{"compound": "hexagonal La₁₀O₃Si₈", "space_group": "P6/mmm", "method": "r²SCAN", "remark": "has imaginary modes", "largest imaginary phonon frequency [cm-1]": -80, "frequency of the highest phonon mode [cm-1]": 519}
{"compound": "monoclinic CuF₈Sr₂", "space_group": "C2/m", "method": "r²SCAN", "remark": "has imaginary modes", "largest imaginary phonon frequency [cm-1]": -129}
{"compound": "trigonal Al₂CrF₉", "space_group": "P3̄m1", "method": "r2SCAN+U", "remark": "has imaginary modes", "largest imaginary phonon frequency [cm-1]": -72, "frequency of the highest phonon mode [cm-1]": 785, "highest LO phonon frequency at Γ [cm-1]": 785}
{"compound": "orthorhombic AlF₇Na₂Zn", "space_group": "Imma", "method": "r²SCAN", "remark": "has imaginary modes", "largest imaginary phonon frequency [cm-1]": -24, "frequency of the highest phonon mode [cm-1]": 711, "highest LO phonon frequency at Γ [cm-1]": 711}